First-principles data

Formula & Symmetry & Functional & Magnetic moment [μB per atom] \\
\hline
TcOs3 & P63/mmc & r2SCAN meta-GGA & 0.00 \\
Sc$_{2}$TeSe$_{2}$ & Fddd, orthorhombic & r2SCAN meta-GGA & 0.00 \\